First-principles data

(010) TiW surface in Cmme, 4.5 Å film / r²SCAN / density of states within about 0.2 eV of the Fermi energy: 1.681 states/eV per atom
Mg2ZrO4 in C2/m / r²SCAN / E_f: -3.2 eV atom⁻¹
InMnF3 in C2/m / LDA+U (remark: not the ground state) / computed band gap: 2.3 eV
CoPt2Ni, (100) film, about 9 Å thick ({110} on the underlying tetragonal axes), with Ru for the outermost Pt / HSE06 / computed band gap: 0.0 eV